a Si vacancy with 4 N in place of 4 C beside it near the interface of nitrided SiO2 on the polar faces of 4H-SiC, 3.2 Å into the 4H-SiC from interface 1, the Si face, (0001), of 4H-SiC against nitrided SiO2
functional: DFT (r2SCAN)
remark: one site in one model; shallow levels aren't counted
stable charge with the Fermi level at the VBM of 4H-SiC: 2 e
stable charge with the Fermi level at the CBM of 4H-SiC: 0.00 e